Simulation summary

We ran HSE06 hybrid DFT on titanite-type CaGe2O5 [C2/c] (-1% biaxial strain in the (001) plane) and found that its calculated Eg (direct) is 4.769 eV. When BiN2F5 [Immm] is calculated with HSE06+D3(BJ), the calculated Eg (direct) is 4.854 eV.